r2SCAN on r2SCAN+rVV10 geometries predicts that an Al atom (in AlCl2; bonded to 2 Cl, and to 3 Cu of the surface) of the adsorbed product of the step AlCl3 → AlCl2* + Cl* on pristine copper (111) substrate (coverage 1.14 per nm²) (remark: the product may have lower forms) has an atoms-in-molecules (AIM) charge on Al in the ground state of 1.99 e, a q_Bader(Al) with the core hole (hole charge included) of 1.29 e and an increase in the adsorbate's Bader electron population with the core hole (an overestimate of the charge transfer) of 1.50.

DFT-PBEsol predicts that layered hexagonal (held flat) GaN with Be on 4.17% of the cation sites and Hf on 4.17% of the cation sites (stress-free, one quasi-random Ga44Be2Hf2N48 cell) (remark: not checked against measurements) has an a-axis length of 3.303 angstrom and a c-axis lattice constant of 4.739 angstrom.

r2SCAN-D4//ωB97X-D3(BJ) predicts that an intermediate of the gas-phase ligand exchange Ni(tmeda)Cl2 + AlI3 → Ni(tmeda)ClI + AlClI2 (triplet, with both the old and the new bonds; tmeda: tetramethylethylenediamine) (remark: not checked against measurements) has a 298 K enthalpy referenced to the isolated reactants of -130.5 kJ mol⁻¹.

hybrid DFT (HSE06) gives a complex of Mg at the Al position and Ca at the La position in rhombohedral AlLaO3 (space group R-3c) (in its lowest form at each charge) (remark: rough, as the host's stress is far from linear; not checked against measurements) a relaxation volume ΔV_rel of the 0 charge state of 8.0 Å³, a slope of the defect formation energy versus biaxial strain in the (001) plane (tensile positive) for charge state 0 of -69 meV/%, a strain derivative of the defect formation energy for uniaxial stress along [100] (tensile strain positive), charge state 0, minimum over defect orientations of -119 meV/% and a maximum ∂E_form/∂ε over orientations, uniaxial tension along [100] with lateral relaxation, charge state 0 of 69 meV/%.

LAK on r2SCAN geometries predicts that a Zn atom (neighbours O at 1.85, 1.85 and 1.95 Å; nearest metal Zn at 2.96 Å; 2.29 Å from the defect) at an O vacancy (charge +2; the missing O was bonded to 2 Ga and 1 Zn; nearest metals Ga at 2.3 Å, Zn at 2.3 Å, Ga at 2.4 Å, Ga at 3.1 Å and Ga at 3.4 Å) in amorphous gallium zinc oxide with an atomic Ga:Zn ratio of 2:1 (remark: such values missed their lab check; a learned potential made the glass) has a ⁶⁷Zn quadrupolar coupling constant C_Q of 58.6 MHz and an asymmetry parameter η of the electric field gradient tensor of 0.35.

DFT (LDA) gives an α-In2Se3-type monolayer of In2Se2Te (Se-In-Se-In-Te from the bottom) (the polar form is the one with its fourfold metal below, in a form with sixfold metals and the middle anion off-centre, on the polar form's lattice) (remark: not checked against measurements; rough, as the gap is nearly or fully closed; the gap closes away from the polar form, so it's sensitive to the k-mesh) an energy relative to the polar form of 38.81 meV per 5-atom cell.

RPBE predicts that H2O2/Ta(110), clean surface (coverage 0.81 per nm², reacted: split into 2 × OH (on Ta), 1 O-O bond opened) (remark: the same calculation in r2SCAN+rVV10 missed its lab check) has a ΔE_ads, reactive, from the gas phase (exothermic < 0) of -6.63 eV.

RPBE gives a complex of Nb at the W position and N at the S position in 2H-WS2 (2H polytype, at the measured lattice, charge 0, Cs symmetry, local vibrational mode: the 2nd highest of 5) a harmonic vibrational frequency of 577 cm-1.

DFT (r2SCAN) gives F at the Σ9 (221)[1-10] symmetric tilt boundary in face-centred cubic Ir (substituting for Ir, 4.51 solute atoms per nm²) (remark: the solute changed the boundary's structure) a d_min(F-Ir) of 2.06 angstrom, a Bader partial charge on the F solute of -0.66 e and a solute-induced expansion normal to the boundary (relative to the clean boundary) of -0.19 angstrom.

r2SCAN+rVV10 with PBEsol's Born charges and ε∞ predicts that the Ruddlesden-Popper form of Ca5Ti4O13 (stress-free, space group Cmc21, the ideal Ruddlesden-Popper cell's axes a ≤ b, single domain at 0 K and fixed strain) (remark: this method missed its lab check; functionals disagree over twofold along one direction; the cell is polar, so this may be a frozen ferroelectric's response) has an εa(0) of 238, a static permittivity εb of 238 and a static permittivity εc of 41.8.

DFT (r2SCAN) gives antipolar orthorhombic (Pbca) ZrO2 with Sr on 6.25% of the cation sites and Ta on 12.5% of the cation sites (stress-free, one quasi-random Zr26Ta4Sr2O64 cell) (remark: not checked against measurements) a shortest pseudocubic lattice parameter of 5.059 angstrom, an intermediate pseudocubic lattice constant of 5.113 angstrom and a longest edge of the pseudocubic cell of 5.280 angstrom.

PBEsol ΔSCF on HSE06 geometries gives a Ge atom (bonded to 4 Si at 2.39 to 2.40 Å; 3.8 Å from the defect's centre; 6.2 Å into the Si0.75Ge0.25 from the other interface) at a Ge vacancy (charge 0; 7.6 Å into the Si0.75Ge0.25 from the interface) in a stack of pseudomorphic Si0.75Ge0.25 layer on the Si(001) substrate (remark: atoms' shifts narrowly missed their lab check; one small model of the interface) a Ge 2p XPS chemical shift relative to the average binding energy inside defect-free Si0.75Ge0.25 of -0.11 eV, an initial-state part of ΔEB(Ge 2p) w.r.t. the mean EB of interior sites in Si0.75Ge0.25 with the defect absent of -0.07 eV and a screening part of ΔBE(Ge 2p) vs. avg. BE inside defect-free Si0.75Ge0.25 of -0.04 eV.

hybrid DFT (HSE06) predicts that Zr at the Ga position in zinc blende GaP (space group F-43m) (charge -1, spin 1, about Td symmetry, nucleus: Ga with 4 P at 2.33 to 2.37 Å, 3.91 Å from the atom with the most spin, mean of 12 alike) has a Voronoi atomic spin population ρ of 0.023 electrons, a s-projected spin magnetization within the atom's PAW sphere of 0.014 electrons and a PAW-sphere p spin population of the atom of 0.009 electrons.

rev-vdW-DF2 predicts that gaseous Pb(C12H28NP2Se2)2 (C12H28NP2Se2 has SMILES CC(C)P(=[Se])(N=P([Se-])(C(C)C)C(C)C)C(C)C) (from the crystal with space group C2/c, 4 formula units per primitive cell) has a net dipole moment of 2.03 D and a mean distance between bonded lead and selenium atoms of 2.938 angstrom.

HSE06 ΔSCF on r2SCAN+rVV10 geometries predicts that a C atom (in C2H5OSb; bonded to 3 H and C) of the adsorbed product of the step O-H* + O-Sb(OEt)2* → (O)2Sb(OEt)* + EtOH (earlier: Sb(OEt)3 binds at O-H and loses OEt as EtOH) on SiO2 (amorphous, 4.1 surface OH per nm²) (coverage 0.69 per nm²) (remark: not checked against measurements; one small patch, and a learned potential made the glass; the surface is metastable, as it has a lower form; the product may have lower forms; less sure, as electrons probably drifted into a level that the hole pulls down) has a core-level C 1s binding-energy shift (relative to C bonded to 3 H and C in gaseous Sb(OEt)3) of -0.20 eV.

ωB97M-V/SMD//B3LYP-D4 gives the aqueous cleavage of the Si-N bond of SiF2-NH in the ring SiF2NH(SiH2NH)3 (a cluster model of silicon nitride) by acid hydrolysis with H3O⁺ (3 further explicit waters, etchant at 1 mol/L, associative path) (remark: this method missed its lab check; in ωB97M-V/SMD it lies below a neighboring minimum, so is no barrier from that side) a relative free energy of the second transition structure (H transfer) at 25 °C, with the sum of the isolated reactants set to zero of 18.4 kJ mol⁻¹.

binary-encounter-Bethe (BEB) theory on G0W0 levels//ωB97X-D3(BJ) predicts that gaseous CF3OCH3 (name: methyl trifluoromethyl ether) (remark: not checked against measurements) has an electron-impact ionization rate constant (Maxwellian EEDF, Te = 2 eV) of 3.3e-17 m³/s, an electron-impact ionization rate constant (Maxwellian EEDF, Te = 3 eV) of 4.8e-16 m³/s, an electron-impact ionization rate constant (Maxwellian EEDF, Te = 5 eV) of 5.1e-15 m³/s and an electron-impact ionization rate constant (Maxwellian EEDF, Te = 10 eV) of 3.9e-14 m³/s.

PBEsol on r2SCAN geometries gives an extra Rh atom in phosphosilicate glass with one P to eight Si (charge +3, Fermi level at mid-gap, mean over cells' lowest sites) (remark: not checked against measurements; the glass is a bond-switching model) a solution energy relative to bulk Rh of 9.61 eV and a solution energy referenced to the isolated Rh atom of 2.93 eV.

r2SCAN+rVV10 on rev-vdW-DF2 geometries gives an ordered monolayer of the amine C18H39N (R-NH2 → RNH2*, R = octadecyl) on pristine (111) facet of Rh (5.36 molecules per nm², 1 per cell) (remark: this kind of calculation missed its lab check; such changes were mostly too negative) a WF shift vs. uncoated substrate of -3.40 eV.

HSE06 on r2SCAN geometries predicts that 4H-SiC (P63mc) with Be on 6.25% of the C sites (3.0×10²¹ cm⁻³) (periodic array of neutral dopants, site beside 4 Si (quasi-cubic), at the undoped r2SCAN lattice, site symmetry 3m, no spin-orbit coupling) (remark: not checked against measurements; another form is close in energy, and other methods may prefer it; the conduction band edge is ill-defined) has a dopant-induced shift of the lowest split conduction-band-edge level in the minority spin channel of -0.033 eV, a spectral weight of the lowest component of the split conduction band minimum in the minority-spin channel of 46 %, a change in energy with doping of the next-to-lowest level split from the bottom of the conduction band, for minority spin of 0.434 eV, a minority-spin spectral weight of the second-lowest CBM sublevel of 27 %, a minority-spin ΔECB of the third-lowest split conduction band edge level on doping of 0.522 eV and a SW of the third-lowest conduction-band-edge sublevel, minority spin of 20 %.

DFT (r2SCAN) gives an In atom (bonded to 6 O; to 7 O without the defect; 3.49 Å from the defect) at interstitial H (charge -1; as H on metal; nearest metals In at 1.9 Å, In at 2.0 Å, In at 2.7 Å, In at 2.9 Å and In at 3.5 Å) in amorphous oxide with a metal composition of In:Ga:Zn = 4:1:1 (remark: such values missed their lab check, which had only other elements; a learned potential made the glass; usually not the lowest form at this charge) a ¹¹⁵In NQCC (C_Q) of -236 MHz and an asymmetry parameter η of the electric field gradient tensor of 0.64.

PBEsol on r2SCAN+rVV10 geometries gives rock-salt MgO with 4 Cd for Mg in 16 formula units (one quasi-random cell, stress-free, space group P1, pseudocubic axes a ≤ b ≤ c) (remark: not checked against measurements) a mean O Born charge Z* parallel to a of -2.10 e, an average Z*bb(O) of -2.10 e and a mean Born effective charge Z*cc of O of -2.10 e.

r2SCAN+rVV10 predicts that the reaction Ga-N-H* + AlMe3 → Ga-N-AlMe2* + CH4 (next cycle's ligand exchange; following N-H* + GaMe3 → N-GaMe2* + CH4 and then N-GaMe2* + NH3 → N-GaMe(NH2)* + CH4 and then N-GaMe(NH2)* + NH3 → N-Ga(NH2)2* + CH4; the grafted Ga is bonded to one N and one NH2 of the surface) on β-Si3N4(0001) functionalized with 6.0 NH2 and 6.0 NH per square nanometer (1.50 nm² cell) has a calculated pre-reaction bandgap of the thin slab with surface states included of 3.74 eV, a calculated electronic gap of the thin slab model with its surface states in the TS structure of 3.84 eV and a calculated post-reaction bandgap of the thin slab with surface states included and any volatile product desorbed of 3.68 eV.

DFT (r2SCAN) predicts that C in an interstitial position in AlMo3 (space group Pm-3n) (most stable site, C next to 4 Mo and 2 Al, C taken from CH4 with release of H2) (remark: not checked against measurements) has a solution energy without ZPE correction of 3.92 eV and a dissolution energy including zero-point vibrational energy of 3.35 eV.

harmonic transition-state theory on r2SCAN+rVV10//rev-vdW-DF2 gives the reaction SiH3CH3* → SiH2CH3* + H* on Ru/Si-terminated CsCl-type RuSi(110) precovered with 3.1 PF3 per nm² (0.97 nm² cell) (remark: the same calculation in rev-vdW-DF2 missed its lab check on clean surfaces' barriers) a log10 of the reverse rate coefficient in s⁻¹ per surface site at 300 °C, for unit coverages of the reacting species of 9.1 and a log10 of the reactive uptake coefficient at 300 °C, excluding site blocking by the layer of 0.0.

DD-r2SCAN predicts that a complex of Y at the Zr position and W at the Hf position in ordered Hf0.5Zr0.5O2 (space group Pc) (an ordered alloy, in its lowest form at each charge) (remark: the supercell may bias an open shell's anisotropy; not checked against measurements) has a slope of the defect formation energy versus biaxial strain in the (001) plane (tensile positive) for charge state 0 of -35 meV/% and a strain derivative of the defect formation energy under uniaxial tension along [100], charge state 0 of -2 meV/%.

LAK on r2SCAN geometries gives a Zn atom (bonded to 4 O at 1.91 to 2.12 Å) in amorphous oxide with a metal composition of In:Ga:Zn = 5:1:3 (defect-free, quenched sample 6) (remark: such values missed their lab check; a learned potential made the glass) a ⁶⁷Zn quadrupolar coupling constant C_Q of 26.4 MHz.

HISS predicts that carbon interstitial close to the SiO2/Si3N4 interface (1.3 Å into the amorphous SiO2 from interface 2, bonded to 1 N + 1 O + 1 Si at charge +2, bonded to 1 O + 2 Si at charge -2) (remark: one site in one model; the defect moves or rebonds away from this site; the same calculation in HSE06 missed its lab check) has an effective electron correlation energy, U_eff, of the defect in charge state -1 of 1.31 eV.

ωB97M-V//ωB97X-D3(BJ) predicts that the gas-phase protolysis Nb((CH3)3CN)(N(CH3)2)3 + (CH3)2NNH2 → Nb(CH3N(CH3)NH)((CH3)3CN)(N(CH3)2)2 + HN(CH3)2 (remark: this method missed its lab check on transition metals' reaction enthalpies) has an enthalpy change from reactants to products at 298 K of -36.8 kJ mol⁻¹, a ΔG of reaction at 100 °C and 1 bar of -31.1 kJ mol⁻¹, a ΔG of reaction at 200 °C and 1 bar of -29.7 kJ mol⁻¹, a ΔG of reaction at 300 °C and 1 bar of -28.4 kJ mol⁻¹ and a ΔG of reaction at 400 °C and 1 bar of -27.1 kJ mol⁻¹.

DFT (r2SCAN) predicts that an O atom (bonded to 3 Ga; 3.84 Å from the defect) at interstitial H (charge +1; as a hydroxyl; nearest metals Ga at 2.3 Å, Zn at 2.3 Å, Ga at 2.7 Å, Ga at 3.0 Å and Ga at 3.6 Å) in amorphous Ga-Zn oxide (Ga:Zn = 5:1) (remark: such values missed their lab check; a learned potential made the glass) has a ¹⁷O quadrupole coupling C_Q (eQV_zz/h) of 4.47 MHz and an asymmetry parameter η of the electric field gradient tensor of 0.46.

r2SCAN on HSE06 geometries predicts that Ir at the Ga position in ZnGaInO4 (space group P2/m) (Ga and Zn ordered in rows, charge 0, spin 1, about Cs symmetry, nucleus: O with 2 Zn at 1.96 Å, 1 Ga at 2.04 Å and 1 Ir at 2.10 Å, 2.1 Å from the atom with the most spin) has a quadrupolar coupling constant χ of oxygen-17 of -2.49 MHz and a Voronoi atomic spin population ρ of 0.212 electrons.

hybrid DFT (HSE06) gives As on O's site in monoclinic ZrO2 (space group P21/c) (on the O site with 3 Zr neighbours at a mean 2.09 Å, net spin 1 μB at charge 0 and 0 μB at charge -1) (remark: it has rearranged away from the named sites; one charge is never the lowest (negative U); the host also self-traps holes; such values missed their lab check) an emission linewidth at 0 K for hole capture by the -1 charge state of 0.49 eV.